Calculated properties

CuMgClBr3, two-dimensional (2D) nanosheet
functional: HSE03
net magnetic moment μ: 0.17 μB/atom

RuNiAg [Fmm2, #42]
functional: AM05
net magnetic moment μ: 0.34 μB/atom

MnFe$_2$Ni$_9$ [P$\bar{3}$m1, #164], -1.5% biaxial strain in the (0001) plane
functional: DFT (r2SCAN)
net magnetic moment μ: 1.33 μB/atom

ScHfCo$_2$ [P4/mmm, #123], P4/mmm order with 33% unlike pairs
functional: DFT (PBE)
remark: doubtful
net magnetic moment μ: 0.30 μB/atom

Mn$_2$SbPSe$_6$ [R3, #146], +2.4% biaxial strain in the (0001) plane
functional: rVV10
net magnetic moment μ: 0.80 μB/atom

MnFe$_2$Co$_2$ [Fmmm, #69]
functional: DFT (r2SCAN)
net magnetic moment μ: 2.39 μB/atom

MnCdSb2S2 [Pm]
functional: DFT-LDA
net magnetic moment μ: 0.33 μB/atom

Fe$_4$PtNi$_5$ [P2/m, #10], -4.5% biaxial strain in the (100) plane
functional: DFT (PBEsol)
net magnetic moment μ: 1.39 μB/atom

rhombohedral BiFeO$_3$
functional: DFT (PBEsol)
remark: not the ground state
net magnetic moment μ: 0.78 μB/atom
experiment: BiFeO3 (perovskite): saturation moment per atom = 0.01 μB (in a saturating field, 5 K, weak ferromagnetism of canted antiferromagnet, epitaxial film, SQUID magnetometry)

NiVAs$_2$ [Pmn2$_1$, #31]
functional: DFT (PBE)
net magnetic moment μ: 0.22 μB/atom

Ca$_3$Mn$_4$Ge$_4$ [I$\bar{4}$3m, #217]
functional: DFT (PBE)
net magnetic moment μ: 0.56 μB/atom

NaTiNBr [R3m, #160]
functional: optB86b-vdW
remark: doubtful: the smearing may have much effect on the result
net magnetic moment μ: 0.25 μB/atom

MgFeO3 [R-3], +1% uniaxial strain along [0001]
functional: DFT-LDA
net magnetic moment μ: 0.40 μB/atom

Mg$_4$ReN$_4$ [P$\bar{4}$3m, #215]
functional: DFT-LDA
net magnetic moment μ: 0.01 μB/atom

EuPd$_2$Al$_3$ [P6/mmm, #191]
functional: PBE+U
net magnetic moment μ: 1.21 μB/atom

LuNi$_3$Si$_7$ [R$\bar{3}$c, #167]
functional: DFT (PBE)
net magnetic moment μ: 0.00 μB/atom

SrCrSiO$_5$ [C2/c, #15]
functional: PBE+U
net magnetic moment μ: 0.25 μB/atom

La$_2$TiGaO$_6$ [P4/mmm, #123], at 15 GPa
functional: hybrid DFT (HSE06)
net magnetic moment μ: 0.09 μB/atom

MoCrO$_4$ [Cmm2, #35], +1% uniaxial strain along [100]
functional: DFT (PBE)
net magnetic moment μ: 0.00 μB/atom

RuNbO$_4$ [Cmmm, #65], +2.25% shear strain between [100] and [010]
functional: DFT (r2SCAN)
net magnetic moment μ: 0.21 μB/atom

VW$_2$NbS$_8$ [Pmm2, #25], +1.5% biaxial strain in the (010) plane
functional: PBE+D3(BJ)
net magnetic moment μ: 0.02 μB/atom

Cr2Ni6As3 [Pmmn]
functional: DFT (PBE)
net magnetic moment μ: 0.00 μB/atom

PtCoNi$_2$ [R3m, #160], on the lattice of PtPdNi2
functional: DFT (PBE)
net magnetic moment μ: 0.85 μB/atom

hexagonal BaCoO$_3$
functional: PBE+rVV10L
net magnetic moment μ: 0.20 μB/atom